DFT results

single Fe adatom on suspended graphene containing a divacancy with its 4 edge atoms alternately replaced by N and O, adatom at its binding site by r²SCAN+rVV10 (remark: the spin state depends on the k-mesh) → Hirshfeld spin moment of Fe 1.68 μB, N↑ − N↓ 2 μB
single Fe atom on suspended 1H-MoS2 monolayer with a 21.8° 5-7 tilt grain boundary having Mo-Mo bonds, at the transition state for crossing the sheet by r²SCAN+rVV10 (remark: the spin state depends on the k-mesh) → Hirshfeld spin moment of Fe 2.71 μB, N↑ − N↓ 4 μB